Simulation summary

| crystal | space group | theory | remark | energy of mixing from CoNiSi and RuNiSi in the Pnma structure [meV/atom] |
|---|---|---|---|---|
| CoRuNi<sub>2</sub>Si<sub>2</sub> | Pmn2<sub>1</sub>, #31 | optB86b-vdW | doubtful: it includes the strain energy of another functional's geometry | 22.79 |